## Au, rhenium–vacancy pair moving on the gold sublattice, path: the lowest for long-range travel
r2SCAN results
remark: the same calculation in PBEsol missed its lab check
migration volume (positive if pressure raises the barrier): 4.9 Å³
slope of the migration barrier with tensile biaxial strain in the (111) plane (minimum over orientations): -31 meV/%
slope of the migration barrier with tensile biaxial strain in the (111) plane (maximum over orientations): -20 meV/%
slope of the migration barrier with tensile strain under uniaxial stress along [100] (minimum over orientations): -67 meV/%
slope of the migration barrier with tensile strain under uniaxial stress along [100] (maximum over orientations): 29 meV/%

## MgO, diffusion of interstitial iron, path: the lowest for long-range travel, charge 0
PBEsol results
remark: a rival form or path lies close; not checked against measurements
migration volume (positive if pressure raises the barrier): -1.4 Å³

## Si2N2O in Cmc21, C migration by the interstitial mechanism, path: the lowest for long-range travel along one line, charge -2
PBEsol results
remark: a rival form or path lies close; not checked against measurements
migration volume (positive if pressure raises the barrier): -4.1 Å³
slope of the migration barrier with tensile biaxial strain in the (001) plane: 107 meV/%
slope of the migration barrier with tensile strain under uniaxial stress along [100]: 50 meV/%